- InGaZnO4 (amorphous, quench rate = 270 K/ps), O atom (bonded to 2 In and 1 Ga; 3.05 Å from the defect) at interstitial H (charge +1; as a hydroxyl; nearest metals In at 2.6 Å, In at 2.7 Å, In at 2.8 Å, Ga at 2.8 Å and Zn at 2.9 Å): DFT-r2SCAN (remark: not checked against measurements; a learned potential made the glass; includes a lasting rearrangement of the glass; without the cell's charged background, about 0.2 eV higher per unit of positive charge; with the core hole its sign may differ) initial-state O 1s binding-energy shift (relative to its element's mean in the defect-free film) -0.38 eV, initial-state O 1s binding-energy shift (relative to the same atom without the defect) 0.07 eV